With DFT (LDA), we obtain for an InGaP₂(112̄0) slab in No. 166 (5.7 Å film) a density of states within about 0.2 eV of the Fermi level of 0.818 states/eV per atom. With vdW-DF-C09, we obtain for a TiNiGe(0 0 1) slab in No. 62 (3.5 Å film) (remark: doubtful: it includes the strain energy of another functional's geometry) a surface energy of 2.51 J/m2. Calculations on V_{Ti}⁰ (site 1 of 3) in ZrTi₃Si₃Ge in No. 6 (32-atom cell, from the pure elements) with DFT (PBE) (remark: doubtful: it includes the strain energy of another functional's geometry) yield a formation energy of 3.04 eV. Calculations on a TiBrCl(1 0 0) slab in No. 129 (9.2 Å film) with DFT (PBE) yield a magnetic moment of 0.67 μB/atom. With DFT (PBEsol), we obtain for alpha-arsenic a lattice constant a of 3.784 Å and a lattice constant c of 10.13 Å. In the lab, As (R-3m) shows a = 3.76, c = 10.55 Å (α (A7), hexagonal axes). With optB88-vdW, we obtain for an AuCuSn₂(101̄0) slab in No. 164 (3.7 Å film) (remark: doubtful: it includes the strain energy of another functional's geometry) a surface energy of 0.84 J/m2. With DFT (r2SCAN), we obtain for lanthanum monoxide in No. 216 a volume of 22.6 Å³/atom. With revPBE, we obtain for a Sn₃GeSi₂(0 1 0) slab in No. 44 (6.5 Å film, hydrogen-capped) an ionization potential of 4.18 eV. With rev-vdW-DF2, we obtain for Sb substituting for Se (site 3 of 5) in Pt3SSe5 in P3m1 (5% Sb) a density of states within about 0.4 eV of the Fermi level of 0.254 states/eV per atom. Calculations on a Si₃CGe₂(1 0 0) slab in No. 119 (7.2 Å film) with rev-vdW-DF2 (remark: doubtful: it includes the strain energy of another functional's geometry) yield a surface energy of 1.09 J/m2. With PET-MAD-S 1.6 (machine-learned potential), we obtain for Hf₅ZrAl₂N₂ in No. 8 a shear modulus (Hill average) of 91.70 GPa and a Young's modulus (Hill average) of 223.1 GPa. With DFT (r2SCAN), we obtain for the (110) surface of zinc-blende GaN in F-43m (6.4 Å film) (remark: doubtful: it includes the strain energy of another functional's geometry) a surface energy of 1.95 J/m2.